Computed values

r2SCAN meta-GGA run on Ni₇Pt (P-6m2), +1.2% biaxial strain in the (0001) plane finished: strain component in the direction normal to (0001) = -0.909 %
HSE06+D3 run on Pt₂SnS₄Se₂ (P3m1), -0.75% biaxial strain in the (0001) plane finished: strain component in the direction normal to (0001) = 1.145 %
r²SCAN+rVV10 run on NbHf₂Se₃Te₃ (P3m1), +1% biaxial strain in the (0001) plane finished: strain component in the direction normal to (0001) = -0.526 %
r2SCAN meta-GGA run on Ni₄Ca₄Si₃Ge (R3), +4.5% biaxial strain in the (0001) plane finished: strain component in the direction normal to (0001) = -3.820 %